{"formula": "Ti2Ru3Ga", "sg": "P-3m1", "case": "(10-10) surface plane, film thickness 3.7 Å", "xc": "rev-vdW-DF2", "remark": "doubtful", "DOS within ~0.2 eV of E_F [states/eV per atom]": 1.186}